Calculated properties

outward diffusion of H at the Rh(100) surface, 1.7 H atoms/nm², from its most stable site 2.15 to 4.3 Å deep to that up to 2.15 Å deep, no tunneling by BEEF-vdW + harmonic transition-state theory on rescaled rev-vdW-DF2 geometries and vibrations -> common logarithm of the first-order rate constant (s⁻¹) at 200 °C 7.6, common logarithm of the first-order rate constant (s⁻¹) at 300 °C 8.5, common logarithm of the first-order rate constant (s⁻¹) at 400 °C 9.1
F migration (outward) at CoSi₂(111) (Si termination), 10.1 F/nm² adlayer (5/cell), weakest-bound atom, 2.58–5.16 Å deep → subsurface ≤ 2.58 Å deep, most stable site of each range, rest on the surface by RPBE + harmonic transition-state theory on rescaled rev-vdW-DF2 geometries and vibrations (remark: not checked against measurements; the thin clean slab is slightly more stable with its upper planes slid) -> common logarithm of the first-order rate constant (s⁻¹) at 200 °C 8.1, common logarithm of the first-order rate constant (s⁻¹) at 300 °C 8.9, common logarithm of the first-order rate constant (s⁻¹) at 400 °C 9.5
outward diffusive transport of N at the mixed Ni–Si termination of NiSi(111), axes b < a < c, the most weakly bound atom of an adsorbed layer of 5.2 N atoms/nm² (4 per cell), with the others left on the surface, from its most stable site 2.15 to 4.3 Å deep to that up to 2.15 Å deep by RPBE + harmonic transition-state theory on rescaled rev-vdW-DF2 geometries and vibrations (remark: not checked against measurements; the layer reconstructs the surface, and other reconstructions may be lower) -> common logarithm of the first-order rate constant (s⁻¹) at 200 °C 4.2, common logarithm of the first-order rate constant (s⁻¹) at 300 °C 5.8, common logarithm of the first-order rate constant (s⁻¹) at 400 °C 6.8
amorphous SiBCN containing 8 atomic percent hydrogen (modeled as Si₂₈B₂₄N₅₄C₈H₁₀), reaction B-C + H2 → B-H + H-C of one molecule with one B-C bond, for one typical 1.57 Å bond joining the target B (neighbors: 2 N, 1 C) to the leaving C (neighbors: 2 B, 2 Si, angles to this bond 108°, 113° and 114°) by transition-state theory on r2SCAN+rVV10 (remark: not checked against measurements; the glass is a bond-switching model; other bonds change too; this glass's gap and easiest reactions may be those of defects; no tunnelling or back reaction) -> decadic logarithm of the rate coefficient in s⁻¹ for a molecule in the site neighbouring the bond at 400 °C 0.9, decadic logarithm of the rate in s⁻¹, normalised per bond, with the dissolved molecules in equilibrium with 1 bar of gas at 400 °C -8.9, decadic logarithm of the rate coefficient in s⁻¹ for a molecule in the site neighbouring the bond at 900 °C 5.8, decadic logarithm of the rate in s⁻¹, normalised per bond, with the dissolved molecules in equilibrium with 1 bar of gas at 900 °C -2.4